DFT results

formula  symmetry  system  theory  substitution energy [eV]
Nb3Al2C  P4132  substitutional Zn on the Al site, site fraction 1/8  rev-vdW-DF2  0.4